Calculations on Pu<sub>2</sub>ScTl<sub>3</sub>Se<sub>6</sub> (C2/m, No. 12) with r2SCAN+rVV10 yield an electron mass (along b) of 26 m_e.